First-principles data

amorphous In-Ga-Zn oxide (In:Ga:Zn = 2:3:1), Ga atom (bonded to 4 O; 2.81 Å from the defect) at an O vacancy holding one H (charge -1; as H on metal; the missing O was bonded to 1 In and 2 Ga; nearest metals Ga at 1.8 Å, Ga at 1.8 Å, In at 2.1 Å, Ga at 3.6 Å and Ga at 3.6 Å); r2SCAN (remark: such values missed their lab check; a learned potential made the glass; it may ionize in a larger cell; metals trap two of the electrons, and in HSE06 such forms are almost never as stable as charge +1); quadrupole coupling C_Q of ⁷¹Ga 13.0 MHz; field-gradient asymmetry η 0.24
amorphous InGaZnO$_4$ (a-InGaZnO$_4$), Ga atom (bonded to 4 O; 3.92 Å from the defect) at an O vacancy holding one H (charge -1; as H on metal; the missing O was bonded to 2 In and 2 Zn; nearest metals In at 2.0 Å, Zn at 2.0 Å, In at 2.5 Å, Zn at 2.8 Å and Ga at 3.6 Å); r2SCAN (remark: such values missed their lab check; a learned potential made the glass; it may ionize in a larger cell; metals trap two of the electrons, and in HSE06 such forms are almost never as stable as charge +1); quadrupole coupling C_Q of ⁷¹Ga 10.3 MHz; field-gradient asymmetry η 0.77
a-In–Ga–Zn–O with cation ratio In:Ga:Zn = 1:1:2, Ga atom (bonded to 4 O; 3.35 Å from the defect) at an O vacancy holding two H (charge 0; as two H on metals; the missing O was bonded to 2 In and 2 Zn; nearest metals Zn at 1.8 Å, In at 2.2 Å, In at 2.4 Å, Zn at 3.0 Å and Ga at 3.4 Å); r2SCAN (remark: such values missed their lab check; a learned potential made the glass); quadrupole coupling C_Q of ⁷¹Ga 16.2 MHz; field-gradient asymmetry η 0.61
a-In–Ga–Zn–O with cation ratio In:Ga:Zn = 2:2:1, Ga atom (bonded to 5 O at 1.88 to 2.02 Å), pristine structure from quench run 7; r2SCAN with semicore states (remark: such values missed their lab check; a learned potential made the glass); quadrupole coupling C_Q of ⁷¹Ga 8.7 MHz
amorphous In-Ga-Zn oxide (In:Ga:Zn = 1:2:1), Ga atom (bonded to 5 O at 1.86 to 2.07 Å), defect-free, quenched sample 4; r2SCAN (remark: such values missed their lab check; a learned potential made the glass); quadrupole coupling C_Q of ⁷¹Ga 9.3 MHz; field-gradient asymmetry η 0.72
gallium zinc oxide (amorphous, 5 Ga per 1 Zn), Ga atom (bonded to 4 O; 3.60 Å from the defect) at an O vacancy holding one H (charge -1; as H on metal; the missing O was bonded to 2 Ga and 1 Zn; nearest metals Ga at 1.2 Å, Ga at 1.8 Å, Zn at 2.5 Å, Ga at 3.3 Å and Ga at 3.3 Å); r2SCAN (remark: such values missed their lab check; a learned potential made the glass; metals trap two of the electrons, and in HSE06 such forms are almost never as stable as charge +1); quadrupole coupling C_Q of ⁷¹Ga -14.2 MHz; field-gradient asymmetry η 0.29
amorphous Ga$_2$O$_3$ (a-Ga$_2$O$_3$), Ga atom (bonded to 5 O at 1.86 to 1.99 Å), pristine structure from quench run 3; HSE06 on r2SCAN geometries (remark: such values missed their lab check; a learned potential made the glass; the sign means little, as η is near 1); quadrupole coupling C_Q of ⁷¹Ga 10.8 MHz
indium gallium oxide (amorphous, 3 In per 1 Ga), Ga atom (with a share of the trapped electrons; neighbours O at 1.86, 1.88 and 1.94 Å; nearest metal In at 2.66 Å; 1.47 Å from the defect) at an O vacancy (charge 0; the missing O was bonded to 3 In and 1 Ga; nearest metals Ga at 1.5 Å, In at 1.8 Å, In at 2.4 Å, In at 3.3 Å and Ga at 3.3 Å); LAK on r2SCAN geometries (remark: such values missed their lab check; a learned potential made the glass); quadrupole coupling C_Q of ⁷¹Ga -19.2 MHz; field-gradient asymmetry η 0.76
gallium zinc oxide (amorphous, 1 Ga per 2 Zn), Ga atom (bonded to 4 O; 3.27 Å from the defect) at interstitial H (charge -1; as H on metal; nearest metals Zn at 1.6 Å, Zn at 1.8 Å, Ga at 2.8 Å, Ga at 2.9 Å and Ga at 3.1 Å); LAK on r2SCAN geometries (remark: such values missed their lab check; a learned potential made the glass; usually not the lowest form at this charge); quadrupole coupling C_Q of ⁷¹Ga 6.7 MHz
a-In–Ga–Zn–O with cation ratio In:Ga:Zn = 1:4:1, Ga atom (bonded to 4 O; 3.81 Å from the defect) at an O vacancy holding two H (charge +2; as one H on metal and a hydroxyl; the missing O was bonded to 3 Ga; nearest metals Ga at 1.8 Å, Ga at 2.4 Å, Ga at 2.8 Å, Ga at 2.9 Å and Ga at 3.1 Å); LAK on r2SCAN geometries (remark: such values missed their lab check; a learned potential made the glass); quadrupole coupling C_Q of ⁷¹Ga 23.0 MHz
amorphous Ga-Zn oxide (Ga:Zn = 2:1), Ga atom (bonded to 4 O; 3.33 Å from the defect) at an O vacancy (charge 0; the missing O was bonded to 3 Ga; nearest metals Ga at 1.4 Å, Ga at 1.6 Å, Ga at 2.3 Å, Zn at 3.2 Å and Ga at 3.3 Å); HSE06 on r2SCAN geometries (remark: such values missed their lab check; a learned potential made the glass); quadrupole coupling C_Q of ⁷¹Ga -15.4 MHz
amorphous In-Ga oxide (In:Ga = 1:2), Ga atom (bonded to 5 O; 3.61 Å from the defect) at an O vacancy (charge 0; the missing O was bonded to 1 In and 3 Ga; nearest metals In at 1.8 Å, Ga at 1.9 Å, Ga at 2.3 Å, Ga at 2.3 Å and Ga at 3.2 Å); HSE06 on r2SCAN geometries (remark: such values missed their lab check; a learned potential made the glass); quadrupole coupling C_Q of ⁷¹Ga -19.6 MHz
indium gallium oxide (amorphous, 1 In per 1 Ga), Ga atom (neighbours O at 1.82, 1.89 and 1.93 Å; H at 1.56 Å; nearest metal Ga at 2.88 Å; 1.56 Å from the defect) at an O vacancy holding one H (charge +1; as H on metal; the missing O was bonded to 2 In and 2 Ga; nearest metals In at 2.2 Å, Ga at 2.4 Å, Ga at 2.4 Å, In at 2.8 Å and Ga at 3.4 Å); LAK on r2SCAN geometries (remark: such values missed their lab check; a learned potential made the glass); quadrupole coupling C_Q of ⁷¹Ga 26.3 MHz; field-gradient asymmetry η 0.86
a-In–Ga–Zn–O with cation ratio In:Ga:Zn = 3:1:1, Ga atom (bonded to 4 O at 1.81 to 1.91 Å), pristine structure from quench run 3; HSE06 on r2SCAN geometries (remark: such values missed their lab check; a learned potential made the glass); quadrupole coupling C_Q of ⁷¹Ga 17.4 MHz
indium gallium oxide (amorphous, 1 In per 5 Ga), Ga atom (bonded to 4 O; 3.45 Å from the defect) at interstitial H (charge -1; as a hydroxyl; nearest metals Ga at 2.5 Å, In at 2.5 Å, Ga at 2.5 Å, Ga at 2.8 Å and In at 2.9 Å); LAK on r2SCAN geometries (remark: such values missed their lab check; a learned potential made the glass; metals trap two of the electrons, and in HSE06 such forms are almost never as stable as charge +1); quadrupole coupling C_Q of ⁷¹Ga 15.5 MHz
a-In–Ga–Zn–O with cation ratio In:Ga:Zn = 5:1:6, Ga atom (bonded to 4 O; 3.90 Å from the defect) at interstitial H (charge +1; as a hydroxyl; nearest metals Zn at 2.5 Å, Zn at 2.6 Å, In at 2.7 Å, In at 3.0 Å and Zn at 3.3 Å); LAK on r2SCAN geometries (remark: such values missed their lab check; a learned potential made the glass; the sign means little, as η is near 1); quadrupole coupling C_Q of ⁷¹Ga 18.7 MHz